DFT results

With PBE, we obtain for RuRh intermetallic (C2/m, monoclinic) an average distance between Ru and its 12 nearest neighbours of 2.697 angstrom and an average distance between Rh and its 12 nearest neighbours of 2.702 angstrom.